Computed values

fluorinated monoclinic ZrO2(-111), with 18.0 F per nm², reaction Zr* + 4 F* + CO(g) → Zr vacancy + ZrF4(CO)(g) at a top Zr atom (originally bonded to 6 F; already out on the surface, 6.4 Å from its lattice site), in a rebuilt form of the surface, 1.33 nm² cell; rev-vdW-DF2//r2SCAN+rVV10 (remark: not checked against measurements; the surface has many rebuilt forms, and lower ones may exist; the surface is metastable, as it has a lower form); overall energy of reaction per atom etched 1.74 eV
crystalline BaF₂ (space group Fm-3m), etch reaction BaF2(s) + 2 HNMe2(g) → Ba(NMe2)2(g) + 2 HF(g); HSE06-D3(BJ)//r2SCAN+rVV10 (remark: only r2SCAN+rVV10 has a lab check's verdict); overall energy of reaction per atom etched 7.30 eV